First-principles data

At the LDA on r²SCAN+rVV10 geometries level, a shorted capacitor of wurtzite AlN (0001) between Pt(111) electrodes (8 cation planes thick, fcc Pt strained to fit the film, abrupt single-domain model, with 2/3 N added for each outermost cation at its top interface, polarized toward the top interface) (remark: not checked against measurements; an electrode reconstructed; an electrode reconstructed in the reference capacitor; includes any change in the interface's reconstruction) shows an energy relative to the stoichiometric interface (N₂ reference at 0 K, uncorrected) of 0.63 eV per N added.